Computed values

Ti5VPd4 (space group No. 123); r2SCAN; avg. Bader vol. (Ti) 11.1 Å³; avg. Bader vol. (V) 16.6 Å³; avg. Bader vol. (Pd) 20.5 Å³
Li3GaF6 (space group No. 33); r2SCAN; avg. Bader vol. (Li) 2.9 Å³; avg. Bader vol. (Ga) 6.4 Å³; avg. Bader vol. (F) 13.8 Å³
RbVI3 (space group No. 185); r2SCAN+U+rVV10; avg. Bader vol. (Rb) 31.4 Å³; avg. Bader vol. (V) 13.1 Å³; avg. Bader vol. (I) 47.7 Å³
K2CuP4O12 (space group No. 9); r2SCAN+U; avg. Bader vol. (K) 19.7 Å³; avg. Bader vol. (Cu) 9.7 Å³; avg. Bader vol. (P) 2.9 Å³; avg. Bader vol. (O) 16.1 Å³